Computed values

When K₅LiO₂S (P4/mmm, No. 123) is calculated with PBEsol, with HSE06's band energies, the hole transport relaxation time τh is 2 fs, the mobility of holes along the most favourable axis, computed using full matrix elements is 1 cm²/(V s), the HSE06 valence-band density-of-states mass is 7.91 mₑ, the μp ∥ c (uniaxial crystal) is 0 cm²/(V s), the magnitude of the Seebeck coefficient at a hole concentration of 10¹⁸ cm⁻³ in that model is 740 μV K⁻¹ and the hole mobility weighted by the density-of-states effective mass to the power 3/2 is 16 cm²/(V s).
When LaIr₂B₂ (Fddd, No. 70) is calculated with r2SCAN, from the Fermi surface, the mean plasma frequency is 3.68 eV.
When ZnCoRhO₄ (Imma, No. 74) (temperature: 300) is calculated with Boltzmann equation in PET-MAD, on a structure that the potential relaxed and DFT didn't, the orientationally averaged κph at room temperature from the BTE with MLIP force constants is 43.59 W/mK, the lattice thermal conductivity (LTC) along the highest-LTC direction, MLFF-based BTE, 300 K is 45.92 W/mK, the lattice thermal conductivity along the least conductive direction at room temperature (BTE, machine-learned potential) is 41.95 W/mK, the κph anisotropy ratio (max/min, 300 K, MLFF + BTE) is 1.09, the κL,avg (300 K, isotopically pure, BTE, MLIP) is 44.93 W/mK and the average phonon linewidth-to-frequency ratio at room temperature from the Boltzmann transport equation with a machine-learned interatomic potential is 0.4 %.
When CdTl₆Sb (Fm-3m, No. 225) is calculated with r2SCAN, the heat of formation is 0.0 eV/atom.
We ran r2SCAN+rVV10 on Ag₂HgSI₂ (Cmc2₁, No. 36) and found that its conduction-band density of states effective mass is 0.27 mₑ, its electron effective mass in the lightest direction is 0.24 mₑ, its electron effective mass in the heaviest direction is 0.34 mₑ, its energy separation to the next conduction band at the CBM is 1.13 eV, its valence-band DOS effective mass is 2.10 mₑ and its hole effective mass in the lightest direction is 1.29 mₑ.
When Ca₂PdH₄ (I4/mmm, No. 139) is calculated with r2SCAN+rVV10, from the Fermi surface, the mean plasma frequency is 4.53 eV.
When SrSn2Se4 (Ama2) is calculated with r2SCAN+rVV10, the heat of formation is -1.0 eV/atom.
We ran G0W0 with spin-orbit coupling on Cs₂CaSnH₆ (P4mm, No. 99) and found that its calculated E_gap is 1.0 eV.
When LuTe₃ (Cmcm, No. 63) is calculated with r2SCAN+rVV10, the α_sol (flat surface) is 42 %, the plasmonic FOM (−Re ε/Im ε) at 633 nm is 1.38, the reflectivity at 633 nm is 65 %, the visible light transmittance of a film 10 nm thick is 74 % and the reflectance difference between polarizations at 633 nm is 59 points.
We ran r2SCAN+rVV10 on RbZn₂Bi₂ (I4/mmm, No. 139) and found that its heat of formation is -0.2 eV/atom.
We ran r2SCAN on Hg₂AuSbF₆ (R-3, No. 148) (wavelength: 633, thickness: 10) and found that its colour coordinate b* is 17, its chroma √(a*² + b*²) is 17, its α_sol (flat surface) is 39 %, its T_vis (10 nm film) is 93 % and its hyperbolic window width ΔE is 2.64 eV.
When Cs₂LiBiBr₆ (Fm-3m, No. 225) (temperature: 300, bands: hse06, carriers: holes, doping: 19) is calculated with perturbation theory (r2SCAN), the electronic contribution to the dielectric constant as entered in AMSET is 3.6.